Within r2SCAN+rVV10, the reaction Ru(EtCp)2 → C14H17Ru* + H* (by C-H scission; Ru(EtCp)2 = bis(ethylcyclopentadienyl)ruthenium) at a full inhibitor layer of imidazole (bound by imidazole → C3H3N2* + ½ H2; 4.4 per nm²) on pristine Ru(0001) (cell footprint 1.57 nm²) (remark: the inhibitors move aside, over an unknown barrier) is found to have a Bader net atomic charge of the reacting C at the saddle point of -0.27 e and a Bader net atomic charge of the reacting H at the saddle point of 0.00 e.